| formula | symmetry | theory | bulk modulus [GPa] | expt. |
|---|---|---|---|---|
| LiCuMn<sub>4</sub>S<sub>8</sub> | F-43m | SevenNet-l3i5 (machine-learned potential) | 78 | - |
| ordered Ta<sub>0.5</sub>Nb<sub>0.5</sub>N | P3m1 | PET-MAD-S 1.6 (machine-learned potential) | 239 | - |
| MoSiAs | P4/nmm | DFT-PBE | 159 | - |
| B2 NiAl | Pm-3m | DFT-PBE | 161 | bulk modulus 166 GPa |
| AgSn<sub>2</sub> | Fm-3m | DFT-PBE | 54 | - |
| GaAlAs2 | P3m1 | PET-OMAD-S (machine-learned potential) | 68 | - |
| GaAlPSb | P3m1 | PET-OMat-S (machine-learned potential) | 58 | - |
| TiGe<sub>2</sub>O<sub>6</sub> | C2 | DFT-PBEsol | 20 | - |
| ordered Cd<sub>0.5</sub>Zn<sub>0.5</sub>Se | P-4m2 | DFT-PBE | 50 | - |
| Be4SeS3 | P-43m | DFT-PBEsol | 92 | - |
| SnHfO<sub>4</sub> | Cmmm | MACE-MPA-0 (machine-learned potential) | 187 | - |
| ordered Mg<sub>0.5</sub>Zn<sub>0.5</sub>Se | P3m1 | vdW-DF-cx | 51 | - |
| Mg2H2GeO5 | Imm2 | MACE-MPA-0 (machine-learned potential) | 59 | - |
| Mn6ZnGeC2 | P4/mmm | DFT (LDA) | 253 | - |
| Heusler Co<sub>2</sub>MnSi | Fm-3m | PET-OMat-S (machine-learned potential) | 209 | - |
| MgCuSe<sub>2</sub> | Pmn2<sub>1</sub> | PET-OMat-S (machine-learned potential) | 53 | - |